First-principles data

Task: estimate the r2SCAN+U result for SrCoPuO6 (space group P-31c).
Answer: me* (∥ ab) 6.7 mₑ and electron effective mass me* along the c direction 21 mₑ

Task: estimate the r2SCAN result for K3Ta(O2)4 (space group I-42m, No. 121).
Answer: mean Bader atomic volume of potassium 19.0 Å3, mean Bader atomic volume of tantalum 8.9 Å3 and mean Bader atomic volume of oxygen 14.3 Å3

Task: estimate the r2SCAN result for Ti2Mn5AlB2 (space group P4/mbm, No. 127).
Answer: titanium 3d density of states at the Fermi energy per eV per titanium atom 0.68, manganese 3d density of states at the Fermi energy per eV per manganese atom 0.65, aluminum 3p density of states at the Fermi energy per eV per aluminum atom 0.063 and boron 2p density of states at the Fermi energy per eV per boron atom 0.080

Q: What does r2SCAN+rVV10 shifted to the HSE06 gap give for La2AuAlTe5 (space group Cmc21, No. 36)?
A: The na(589 nm) is 4.08, the RI at 589 nm (along b) is 4.32 and the index of refraction for c-polarized light (589 nm) is 3.96.

Task: estimate the r2SCAN result for BaCu9Si4 (space group I4/mcm, No. 140).
Answer: interband ε2 at 3 eV 14 and interband ε2 at 5 eV 6.6

Q: What does HSE06 give for Au3Sb (space group Pm-3m, No. 221)?
A: The calculated band gap including spin-orbit coupling is 0.00 eV.

Q: What does r2SCAN give for La3MgIn (space group C2/m)?
A: The 5d orbital population per La atom (occupied states) is 2.4, the La 5d-band center vs. EF (occupied states) is -1.10 eV, the 4f orbital population per La atom (occupied states) is 0.1, the La 4f-band center vs. EF (occupied states) is -0.71 eV, the 5s orbital population per In atom (occupied states) is 1.2 and the In 5s-band center vs. EF (occupied states) is -5.47 eV.

Q: What does r2SCAN give for FeIr5Al4 (space group P4/mmm, No. 123)?
A: The CIELAB lightness L* is 73, the CIELAB a* (+ red, − green) is 2, the CIELAB b* (+ yellow, − blue) is -1 and the CIE 1976 a,b chroma is 2.

Q: What does r2SCAN give for MgCu2-type ScAl2 (remark: metallic, and in good metals electrons carry most of the heat)?
A: The electronic thermal conductivity from the Wiedemann–Franz law at 300 K is 45 W m⁻¹ K⁻¹, the B/G is 1.20, the longitudinal elastic wave velocity (vl) is 8.11 km/s, the transverse elastic wave velocity vt is 5.09 km/s, the mean sound speed is 5.61 km/s, the ΘD is 637 K and the κ_min is 1.5 W m⁻¹ K⁻¹.

Task: estimate the r2SCAN+rVV10 result for UO2Br2·3H2O (space group P21/c).
Answer: effective hole mass mh along the reciprocal axis a* 30 mₑ and hole mass along the b-axis 32 mₑ

Q: What does r2SCAN give for Hf4Mn2In5 (space group P2/m, No. 10)?
A: The hafnium 5d density of states at the Fermi energy per eV per hafnium atom is 0.56, the manganese 3d density of states at the Fermi energy per eV per manganese atom is 0.73, the indium 5s density of states at the Fermi energy per eV per indium atom is 0.032 and the indium 5p density of states at the Fermi energy per eV per indium atom is 0.21.

Q: What does r2SCAN give for NaAgInF6 (space group P42nm, No. 102)?
A: The me* (∥ ab) is 13 mₑ and the electron effective mass me* along the c direction is 42 mₑ.

Task: estimate the r2SCAN+rVV10 result for RbIn5Br6 (space group C2/m, No. 12).
Answer: volume 36.0 Å3/atom

Task: estimate the r2SCAN+rVV10 result for LiCSO3F3 (space group P21/c, No. 14).
Answer: K0 18 GPa

Q: What does r2SCAN shifted to the HSE06 gap give for Mg2Te3O8 (space group C2/c)?
A: The lowest photon energy with direct absorption coefficient α_dir ≥ 1 μm⁻¹ is 4.86 eV, the calculated offset of the absorption onset above the band gap is 0.09 eV, the lowest photon energy with direct absorption coefficient α_dir ≥ 10 μm⁻¹ is 5.13 eV, the direct absorption coefficient at 589 nm is 0.00 per μm and the ideal solar cell efficiency for a 0.5 μm thick absorber with direct absorption only is 0.0 %.

Task: estimate the r2SCAN result for V5Mn (space group Cmmm).
Answer: NN V–V separation 2.55 Å and minimum vanadium–manganese bond distance d_min 2.56 Å